First-principles data

crystal	symmetry	case	functional	remark	result
single gas-phase pair of neutral Rb and W atoms	-	collision: head-on, energy: CM frame, electronic state: lowest found	scalar-relativistic MP2	not checked against measurements	distance of closest approach (at 300 eV) 0.937 Å; distance of closest approach (at 1000 eV) 0.691 Å
reaction WH(Cp)* → WH* + (Cp)* on W(110)	-	-	RPBE//rev-vdW-DF2	-	activation barrier from the adsorbed reactant 1.13 eV
amorphous Al2O3 with 7.2 OH per nm²	-	reaction O-H* + SiMe3(NMe2) → O-SiMe3* + HNMe2 (first ligand exchange), 1.11 nm² cell	r2SCAN+rVV10	one patch of a glass that a learned potential made	zero-point correction to the adsorption energy before reaction 0.00 eV; zero-point correction to the reaction energy (from the separated reactants to the separated products) 0.04 eV
F-transfer step from adsorbed SiFCH₃ to the Ir(111) surface, SiFCH₃* → SiCH₃* + F*	-	-	harmonic transition-state theory on RPBE//rev-vdW-DF2	-	log10 of the forward rate constant in s⁻¹ (200 °C) 1.0; log10 of the forward rate constant in s⁻¹ (300 °C) 3.1; log10 of the forward rate constant in s⁻¹ (400 °C) 4.5; log10 of the backward rate constant in s⁻¹ (300 °C, per site at unit coverages) 12.2
a-InGaZnO₄ functionalized with OH at 6.9 groups/nm²	-	C atom (bonded to 2 H, C and In; one of 3 alike) of intact adsorbed InEt3, at a coverage of 0.86/nm²	HSE06 ΔSCF on r2SCAN+rVV10 geometries	its lab check passed, but had no case like this; one small patch, and a learned potential made the glass; the surface is metastable, as it has a lower form	core-level C 1s binding energy (from the vacuum level of the adsorbate-free surface, calibrated to one measured line) 288.19 eV
α-GeTe	R3m	Co on Ge's site	r2SCAN+rVV10 with HSE06 band edges	this method missed its lab check	highest stable charge 0.00 e
reaction Rh(CH2CHCH2)(CO)2(g) + 5/2 HCHO(g) → Rh(s) + CH3CHCH2(g) + 9/2 CO(g) + 2 H2(g)	-	-	CCSD(T) with measured sublimation enthalpies	-	reaction enthalpy at 298 K -0.10 eV
Si₂N₂O film on the Si(001) substrate	-	added O atom (bonded to 1 H at 0.97 Å and 1 Si at 1.59 Å with an angle of 122°; 3.9 Å into the amorphous Si2N2O from the interface) at a Si dangling bond (backed by two N and one O) with added OH (charge 0; 3.9 Å into the amorphous Si2N2O from the interface) in a stack	PBEsol ΔSCF on HSE06 geometries	atoms' shifts narrowly missed their lab check; one small model of the interface	core-level O 1s binding-energy shift (relative to the mean line inside the amorphous Si2N2O without the defect) 0.17 eV; initial-state part of the O 1s shift (relative to the mean line inside the amorphous Si2N2O without the defect) -0.21 eV; final-state (screening) part of the O 1s shift (relative to the mean line inside the amorphous Si2N2O without the defect) 0.38 eV
bare Ru(0001) surface	-	reaction [C2H5O]* + Ru(dmbd)(CO)3 → [C2H5O]Ru(dmbd)(CO)2* + CO (Ru(dmbd)(CO)3 = tricarbonyl(2,3-dimethylbutadiene)ruthenium) at a full inhibitor layer of ethanol (bound by EtOH → C2H5O* + ½ H2; 5.7 per nm²), supercell area of 1.57 nm²	r2SCAN+rVV10	not checked against measurements; other bonds change too	reaction energy (from the separated reactants to the adsorbed products) 0.78 eV
ion-pair production in the gas phase (e + HfOF → HfO⁺ + F⁻ + e)	-	-	ωB97M-V//ωB97X-D3(BJ)	not checked against measurements	thermochemical threshold energy at 0 K 10.36 eV
a-C:H with a hydrogen content of 36 at.% (simulation cell C₉₆H₅₄)	-	one Kr atom, most favorable site in one cell, center to nearest glass atom 2.79 Å before insertion, shortest contact after insertion 2.81 Å for Kr–H	r2SCAN+rVV10	not checked against measurements; the glass is a bond-switching model	solution energy (from the free gas, negative if bound) -0.34 eV; zero-point correction to the solution energy 0.01 eV
isolated Ti atom on a suspended pristine GaSe monolayer	-	at its adsorption site	r2SCAN+rVV10	-	Bader charge of Ti 0.69 e; Hirshfeld moment of Ti 2.89 μB; net spin moment 4 μB; shortest Ti-Se distance 2.78 Å